Simulation summary

Cd₂F₅Tl (Cmcm) by HSE06 -> theoretical E_gap 4.32 eV
YPtGa5 (P4/mmm) by r2SCAN -> theoretical E_gap 0.00 eV
AsHSi (Pm) by HSE06 -> theoretical E_gap 2.21 eV
ordered BaIn₀.₅Ga₁.₅Ge₂ (P-4m2) by r2SCAN -> theoretical E_gap 0.00 eV
K2NiF4-type Ca₂O₄Si by GW (G0W0@r²SCAN) -> theoretical E_gap 7.45 eV
O₃RhY (Pnma) by HSE06 -> theoretical E_gap 2.63 eV
Ba2NpTiS6 (Fm-3m) by HSE06 -> theoretical E_gap 1.12 eV
AgLiTe₄Tl₂ (I-4) by HSE06 -> theoretical E_gap 0.79 eV